Computed values

Calculations on the reaction Rh(MeCp)(chd)* + O* → Rh(chd)* + cyclo[C(CH3)(O)CHCHCHCH]* on Rh(211) (chd: 1,3-cyclohexadiene) with RPBE//rev-vdW-DF2 (remark: this method puts whole depositions too far uphill) yield a ΔE_rxn (species adsorbed separately) of -1.22 eV.
Calculations on the 90 O atoms in amorphous In-Ga-Zn oxide (In:Ga:Zn = 1:1:2) (defect-free, quenched sample 2) with r2SCAN (remark: such values missed their lab check; a learned potential made the glass) yield a mean abs(C_Q) of O-17 over all sites of 3.50 MHz, a mean absolute ¹⁷O quadrupolar coupling constant C_Q over the 41 sites coordinated by 3 metal atoms of 4.67 MHz and a mean absolute ¹⁷O quadrupolar coupling constant C_Q over the 49 sites coordinated by 4 metal atoms of 2.52 MHz.
With transition-state theory on rev-vdW-DF2//r2SCAN+rVV10, we obtain for MoOCl4 adsorbed on clean Pt(111) surface (1.07 nm² supercell) (remark: this method missed its lab check on desorption; its electronic state is in doubt) an Arrhenius activation energy of molecular desorption at 250 °C of 1.69 eV, a decadic logarithm of the molecular desorption rate constant in s⁻¹ at 150 °C of -3.0, a decadic logarithm of the molecular desorption rate constant in s⁻¹ at 250 °C of 0.9, a decadic logarithm of the molecular desorption rate constant in s⁻¹ at 350 °C of 3.5 and a decadic logarithm of the molecular desorption rate constant in s⁻¹ at 450 °C of 5.3.
Calculations on O-adsorbed Cu(111) (θ = 27.3 O/nm², initially adsorbate-free surface) (0.66 nm² surface cell) with r2SCAN+rVV10 (remark: a rebuilt layer, which a real surface needn't reach) yield a mean net atomic charge (Bader) before modification, surface Cu that gains 1 added O neighbours of 0.00 e, a post-modification mean Bader charge of surface Cu bound to 1 added O of 0.21 e, a mean interatomic distance, prior to modification, along the Cu–Cu back bonds that stay intact, for surface Cu binding 1 added O of 2.516 Å and an average backbond length to Cu after the modification for surface Cu bound to 1 of the added O (intact backbonds only) of 2.541 Å.
Calculations on a Ga atom (bonded to 4 O; 2.69 Å from the defect) at interstitial H (charge +1; as a hydroxyl; nearest metals Ga at 2.3 Å, Ga at 2.7 Å, Zn at 2.7 Å, In at 2.8 Å and Zn at 3.0 Å) in amorphous InGaZnO4 (cooled at 270 K/ps) with r2SCAN (remark: not checked against measurements; a learned potential made the glass; without the cell's charged background, about 0.2 eV higher per unit of positive charge; with the core hole its sign may differ) yield an initial-state contribution to the Ga 1s binding energy shift from the average over Ga atoms in the defect-free film of 0.14 eV and an initial-state Ga 1s core-level binding energy shift relative to the same atom in the defect-free structure of 0.20 eV.
With LC-ωPBE-D3(BJ)/SMD//B3LYP-D4 with no outer waters, we obtain for the aqueous conversion of [Bi(OH)2(H2O)4]⁺ (roughly octahedral, singlet) to [Bi(OH)2(H2O)2]⁺ (seesaw, singlet) (balanced with H2O(l)) (remark: not checked against measurements) a Gibbs energy change under standard-state conditions at 25 °C of -20.0 kJ/mol.
With r2SCAN ΔSCF on r2SCAN+rVV10 geometries, we obtain for a C atom (bonded to H and 2 C; one of 5 alike) of intact adsorbed aniline on bare α-Al2O3(0001) (coverage 0.73 per nm²) (remark: not checked against measurements) a core-level C 1s binding-energy shift (relative to C bonded to H and 2 C in gaseous aniline, 1.39 and 1.39 Å from its heavy neighbours) of 1.03 eV, an initial-state part of the C 1s shift (relative to C bonded to H and 2 C in gaseous aniline, 1.39 and 1.39 Å from its heavy neighbours) of 1.83 eV and a final-state (screening) part of the C 1s shift (relative to C bonded to H and 2 C in gaseous aniline, 1.39 and 1.39 Å from its heavy neighbours) of -0.80 eV.
Calculations on F on O's site in amorphous In-Ga-Zn oxide (In:Ga:Zn = 2:1:3) (at an O site originally bonded to In at 2.05 Å, Zn at 2.16 Å, In at 2.28 Å, In at 2.29 Å) with HISS (remark: a learned potential made the glass; not checked against measurements; one site in one model) yield an O vacancy filling energy relative to ½F2 (q = 0 empty, q = +1 filled, EF at the CBM, negative if exothermic) of -4.62 eV and an O vacancy filling energy relative to ½F2 (q = +2 empty, q = +1 filled, EF at the CBM, negative if exothermic) of -4.56 eV.
With RPBE//rev-vdW-DF2, we obtain for the elementary step SiBr* + H* → HBr* + Si* on tetragonal WSi2(112) with Si termination an E_act vs. separately adsorbed reactants of 1.37 eV.
Calculations on an O atom (bonded to 1 In and 2 Ga; 2.77 Å from the defect) at an O vacancy holding one H (charge -1; as H on metal; the missing O was bonded to 2 In and 1 Ga; nearest metals Ga at 1.8 Å, In at 2.2 Å, In at 2.2 Å, Ga at 3.4 Å and In at 3.5 Å) in In-Ga-Zn oxide (amorphous, 2:3:1 metal atomic ratio) with HSE06 on r2SCAN geometries (remark: such values missed their lab check; a learned potential made the glass; it may ionize in a larger cell; metals trap two of the electrons, and in HSE06 such forms are almost never as stable as charge +1; includes a lasting rearrangement of the glass) yield an oxygen-17 quadrupolar coupling C_Q of 5.25 MHz.
Calculations on a 5-atom Pt cluster on bare WC(0001), ending in W (unreacted with the surface) with PBEsol (remark: the same calculation in r2SCAN+rVV10 missed its lab check; a larger cell may hold a lower, longer shape) yield an energy of the heaped or upright form less the flat-lying form of 1.64 eV.
Calculations on the Σ83 (735)[11-2] symmetric tilt grain boundary in rock-salt TiN with r2SCAN + Landauer transport (remark: this method missed its lab check on pure metals' clean boundaries; may not be converged) yield an area-normalized resistance of 1.16 fΩ m², a ⟨R⟩, average electron reflection probability of 60.1 % and an area-normalized Landauer conductance of 0.5159 ×10¹⁵ S/m².
Calculations on the TS of the ligand exchange MoOCl4(g) + SiH2I2(g) → MoOCl3I(g) + SiH2ClI(g) (on the singlet surface) with ωB97X-D3(BJ) yield a Mo···Cl separation in the bond undergoing cleavage of 2.72 Å, a Mayer bond index of the breaking Mo···Cl bond of 0.46, a Si···I separation in the bond undergoing cleavage of 2.67 Å, a Mayer bond index of the breaking Si···I bond of 0.67, a Mo-I distance (forming bond) of 2.78 Å and a Mayer bond order of the forming Mo-I bond of 0.80.
With transition-state theory on optB88-vdW//r2SCAN+rVV10, we obtain for the reaction O-H* + Ta(NMe2)5 → O-Ta(NMe2)4* + HNMe2 (Ta(NMe2)5 = pentakis(dimethylamido)tantalum) at a full inhibitor layer of (dimethylamino)trimethylsilane (bound by SiMe3(NMe2) + H* → SiC3H9* + C2H7N; 2.8 per nm²) on amorphous SiO2 with 4.1 OH/nm² (surface cell area 1.45 nm², p = 10 Pa) (remark: not checked against measurements; a higher saddle may lie on the way; one patch of a glass that a learned potential made; the slab has a lower form; with estimated vibrations) a common logarithm of the net per-site reaction rate in s⁻¹ at 150 °C, competition from other reactions ignored of -33.4, a common logarithm of the net per-site reaction rate in s⁻¹ at 250 °C, competition from other reactions ignored of -27.9 and a common logarithm of the net per-site reaction rate in s⁻¹ at 350 °C, competition from other reactions ignored of -24.1.
With B3LYP-D4/C-PCM with no outer waters, we obtain for Zn(C2H4O7P2)(H2O)3²⁻ (aq) (distorted trigonal bipyramidal, singlet, ligand bound by 2 phosphoryl O, protonated at alcohol O; ligand, in any protonation state: 1-hydroxyethane-1,1-diphosphonate) a shortest bond length from Zn to the ligand's phosphoryl O of 1.993 Å, a longest bond length from Zn to the ligand's phosphoryl O of 1.998 Å, a shortest Zn–OH2 bond length of 2.077 Å and a longest Zn–OH2 bond length of 2.155 Å.
Calculations on the reaction Hf(NO3)4 → Hf(NO3)3* + NO3* on amorphous TiO2 with 4.1 OH/nm² (1.46 nm² supercell) with rev-vdW-DF2//r2SCAN+rVV10 (remark: not checked against measurements; one patch of a glass that a learned potential made) yield a reaction energy to the adsorbed products relative to the separated reactants (annealed surface) of -1.33 eV.